Computed values

HfS2 (P-3m1) with 2.08% of the S sites occupied by Cl (6.2×10²⁰ cm⁻³), layered bulk, neutral dopants in a periodic supercell, undoped r2SCAN+rVV10 lattice parameters, without SOC by r²SCAN on r²SCAN+rVV10 geometries (remark: not checked against measurements) -> Fermi level above the conduction band edge (undoped host with as many electrons in rigid bands) 0.112 eV, density of states at the Fermi level (undoped host with as many electrons in rigid bands) 9.8e+21 per eV per cm³
rock-salt MgO, substitutional Ga on the Mg site next to substitutional F on the O site, most favourable atomic arrangement for each defect charge by r²SCAN (remark: not checked against measurements) -> lowest principal value of the elastic dipole (positive if it expands the crystal) (charge 0) 12.5 eV, middle principal value of the elastic dipole (positive if it expands the crystal) (charge 0) 12.5 eV, highest principal value of the elastic dipole (positive if it expands the crystal) (charge 0) 12.7 eV
added La atom in a-Si4O5N2, most stable site in each amorphous cell, cell-averaged by r²SCAN+rVV10 on r²SCAN geometries (remark: not checked against measurements; a learned potential made the glass) -> transition level above valence band (+3/+1) 0.90 eV, transition level above valence band (+1/0) 3.51 eV
N diffusion along the coincidence interface of Ru(0001) with O-terminated α-quartz SiO2(0001), matched at 13:4 surface cells, rotated by 13.9°, SiO2 strained by -0.9% and -0.9% by GGA-PBEsol (remark: the same calculation in r2SCAN missed its lab check; an idealized interface) -> energy of the substitutional N above the most stable state of N there 1.22 eV
NH2/NH-terminated β-Si3N4(10-10) (4.5 NH2/nm², 4.5 NH/nm²), etch step (*N)2SiF2 + HCl(g) → (*N)SiClF2 + *NH (HCl breaking the Si-N back bond; once the site has reacted with 1 HF), lateral cell size: 1.32 nm² by RPBE//r²SCAN+rVV10 (remark: r2SCAN+rVV10 missed its lab check on barriers; a higher saddle may lie on the way; a proton is already shared or passed in the adsorbed state; the saddle covers only a later part of the step) -> activation barrier (from the adsorbed state) 2.15 eV
monoclinic HfO2, Li interstitial next to substitutional Si on the Hf site, charge +1, atom: Si with 5 O at 1.67 to 1.84 Å and 1 Li at 2.43 Å, part of the defect by HSE06 ΔSCF on r²SCAN geometries (remark: such values missed their lab check; the frozen core may make Si's shifts 10 to 20% too large) -> core-level Si 2p binding-energy shift (relative to Si on Hf's site at charge 0) 0.34 eV
added Ni atom in a-Y2Si2O7, charge state q = 0, lowest-energy site per supercell, averaged over supercells by PBEsol on r²SCAN geometries (remark: not checked against measurements; a learned potential made the glass; the glass settled further in some cells) -> solution energy (against bulk Ni) 1.95 eV, solution energy (against a free Ni atom) -3.51 eV
an O vacancy near the interface of GeO2 on Ge(110), 5.2 Å into the amorphous GeO2 from interface 1, at a site bonded to 2 Ge, Fermi level at the VBM of Ge, against O2 molecules by HISS (remark: one site in one model; a charge may be bound only by the small cell; not checked against measurements) -> formation energy (charge -2) 5.91 eV
rutile MgF2 (#136), substitutional Br on the F site by DD-RSH-CAM (remark: a charge may not be stable) -> zero phonon line (electron capture at charge +1) 8.80 eV, relaxation energy (electron capture at charge +1) 1.54 eV, mean phonon energy (electron capture at charge +1) 60 meV, lower bound on the Huang Rhys factor (electron capture at charge +1) 25.9, classical barrier to nonradiative capture (electron capture at charge +1) 8.55 eV, emission peak if radiative (electron capture at charge +1) 7.26 eV
amorphous In-Zn oxide (In:Zn = 2:1), O atom (neighbours In at 2.08 Å (which has 5 O), In at 2.18 Å (5 O), In at 2.24 Å (6 O), In at 2.53 Å (6 O); 1.98 Å from the defect) at an O vacancy (charge +2; the missing O was bonded to 3 In; nearest metals In at 2.0 Å, In at 2.0 Å, In at 2.2 Å, In at 3.4 Å and In at 3.4 Å) by r²SCAN (remark: such values missed their lab check; a learned potential made the glass) -> quadrupole coupling C_Q of ¹⁷O -3.40 MHz, field-gradient asymmetry η 0.60
theta-Al2O3 (#12), vacancy on the O sublattice next to substitutional Mg on the Al site, charge 0, spin 1/2, on the O site with 3 Al at a mean 1.83 Å and the Al site with 6 O at a mean 1.93 Å, about C1 symmetry, nucleus: O with 3 Al at 1.74 to 1.89 Å, 1.74 Å from the atom with the most spin, the lower in isotropic coupling's size of 2 such by HSE (remark: this charge is never the stable one) -> isotropic ¹⁷O hyperfine coupling a -31.1 MHz, axial ¹⁷O hyperfine coupling b (A∥ = a + 2b) -6.16 MHz, quadrupole coupling eQVzz/h of ¹⁷O 4.05 MHz, field-gradient asymmetry η 0.32, net spin on the atom (in its Voronoi cell) 0.038 electrons, net s spin on the atom (in its PAW sphere) 0.004 electrons
silanol-terminated SiO2 (α-cristobalite, (101) face) with 4.9 single ≡Si–OH sites per nm², O atom (in CoHO2; bonded to O and Co; accepting an H bond from O) of the adsorbed product of the step O-Co(C5H5)* + H2O2 → O-Co(OOH)* + CpH (earlier: CoCp2 binds at O-H and loses Cp as CpH), at a coverage of 0.61/nm² by HSE06 ΔSCF on r²SCAN+rVV10 geometries (remark: not checked against measurements; the product may have lower forms) -> core-level O 1s binding-energy shift (relative to O bonded to H and O in gaseous H2O2) -3.05 eV